Computed values

Crystal & Functional & Remark & Activation barrier from the separately adsorbed reactants [eV] \\
\hline
CH(ad) + O(ad) → C(ad) + OH(ad) on (211)-oriented Rh & optB88-vdW//rev-vdW-DF2 & the same calculation in rev-vdW-DF2 missed its lab check & 1.03 \\